triclinic B1 Ga3 H16 Li4 (P1) by r²SCAN -> E_f -0.2 eV/atom